Computed values

According to HSE06, SnTiSi8C10 (Pm) (remark: doubtful: it includes the strain energy of another functional's geometry) has an energy relative to the composition-weighted average of SnSi4C5 and TiSi4C5 in their R3m forms of -14.61 meV atom⁻¹.